DFT results

When Ta$_3$MoC$_2$ (P3m1, No. 156) is calculated with BEEF-vdW, the N(E) within ~0.4 eV of E$_F$ is 0.346 states/eV per atom.